We ran PBEsol+SOC on an Ir_{Si} center in c-elemental silicon (1 in every 54 substituted) (remark: doubtful: the moment doesn't fit the electron count, so bands are partly filled on this k-mesh) and found that its calculated E_LUMO − E_HOMO is 0.000 eV.
We ran HSE on a P_{N} center in In₄NAs₃ (space group P4̄m2) (1 in every 4 substituted) and found that its calculated E_LUMO − E_HOMO is 0.000 eV.
We ran LDA on a S_{P} center (site 1 of 2) in In₃PAs₂ (space group Pm) (1 in every 4 substituted) and found that its calculated E_LUMO − E_HOMO is 0.000 eV.
When a Pt_{Al} center in RuAl₂ (space group I4/mmm) (1 in every 18 substituted) is calculated with HSE, the calculated E_LUMO − E_HOMO is 0.000 eV.
We ran GGA-PBEsol on an Asᵢ⁰ center in In₄Ga₂PAs₅ (space group P1) (36-site supercell) and found that its calculated E_LUMO − E_HOMO is 0.000 eV and its calculated largest E_g near the Fermi energy is 0.244 eV.
We ran B1WC on a Sb_{Te} center in ordered AgAlSe₁.₅Te₀.₅ (space group C2) (1 in every 4 substituted) and found that its calculated E_LUMO − E_HOMO is 0.977 eV, its total spin moment per cell is 1 μB and its maximum local spin moment is 0.387 μB.
We ran r2SCAN+rVV10 on a Cd_{Al} center (site 1 of 5) in InAl₅AsSb₅ (space group P3m1) (1 in every 20 substituted) and found that its calculated E_LUMO − E_HOMO is 0.000 eV.
We ran LDA on Cl substituting for Se (site 6 of 7) in Sn2Ge2SSe7 (space group P1) (1 in 14) and found that its calculated E_LUMO − E_HOMO is 0.000 eV.
We ran LDA on a Sb_{Sn} center (site 2 of 5) in ordered Si₀.₅Sn₀.₅ (space group R3m) (Sb doping level: 20%) and found that its calculated E_LUMO − E_HOMO is 0.000 eV.
We ran vdW-DF-cx on Zn substituting for In in a sheet of InGaTe2 (1 in 9) (remark: doubtful) and found that its calculated E_LUMO − E_HOMO is 0.000 eV.
When a Sb_{Sn} center (next to 6 S) in Sn₃PtS₇Se (space group Cm) (1 in every 6 substituted) is calculated with HSE12s, the calculated E_LUMO − E_HOMO is 0.000 eV.
We ran sX-LDA on a V_{Y}⁰ center in YInAl₂N₄ (space group I4̄) (40-site supercell) and found that its calculated E_LUMO − E_HOMO is 0.774 eV, its total spin moment per cell is 3 μB and its maximum local spin moment is 0.601 μB.